At the r²SCAN + spin-orbit coupling level, free carriers (electrons) in MgBaH4 in Cmcm, orthorhombic shows a Seebeck coefficient S at T = 900 K and doping concentration 1e+18 cm⁻³ of -704 μV K⁻¹, a Seebeck coefficient S at T = 900 K and doping concentration 1e+19 cm⁻³ of -506 μV K⁻¹, a Seebeck coefficient S at T = 900 K and doping concentration 1e+20 cm⁻³ of -313 μV K⁻¹ and a Seebeck coefficient S at T = 900 K and doping concentration 1e+21 cm⁻³ of -145 μV K⁻¹.